1. hydroxylated α-Al2O3(0001) slab bearing 15.3 bridging OH per square nanometer of surface, band of the O-H stretch of hydrogen-bonded OH bonded to two Al (the lower in wavenumber of 2 such; one mode per cell) at the reacting site after the step O-SiMe3* + ZnEt2 → O-ZnEt* + SiMe3Et (earlier: SiMe3(NMe2) binds at O-H and loses NMe2 as HNMe2), 1.4 nm² surface cell: rev-vdW-DF2 (remark: such values missed their lab check in r2SCAN+rVV10; the product may have lower forms) ν̃_harm 3332 cm⁻¹
2. adsorbate-free Mo(110), gain peak (mostly the symmetric C-H stretch of CH3 bonded to C) in the infrared difference spectrum (after less before, reacting groups only, field normal to the surface, 20 cm-1 line width) of the step SiH3(NiPr2) → SiH3* + NiPr2*, 1.1 nm² surface cell: r2SCAN+rVV10 (remark: such values missed their lab check in r2SCAN+rVV10; the product may have lower forms) ν̃_harm 3020 cm⁻¹